compound & space group & case & theory & remark & volume [Å³ per atom] \\
\hline
VMo2CrO6 & R3 & at 4 GPa & r2SCAN+rVV10 & - & 9.6 \\
HfSnPtSe6 & R3 & -2.4% biaxial strain in the (0001) plane & PET-OMat-S+D3(BJ) (machine-learned potential) & - & 23.2 \\
tetragonal In2Au5Ag & I4/mmm, #139 & - & HISS & doubtful: it relaxed to a cell whose proportions differ from the given one's by over 8% & 18.3 \\
monoclinic TaGaSrS5 & C2/c, #15 & - & TM & doubtful: the cell isn't fully relaxed & 22.9 \\